Calculated properties

At the PET-OMAD-S (machine-learned potential) level, LaZnAlGaSn in P4mm shows a volume of 21 Å³ per atom. At the sX-LDA level, Sr2MgBN3 in #123 shows a computed band gap of 0.8 eV. According to PET-MAD-S 1.6 (machine-learned potential), Pb4STe3 in #166 has a volume of 33 Å³ per atom. According to r2SCAN-L, BiGa2AlN4 in #39 has a mean electron mass of 0.52 electron masses.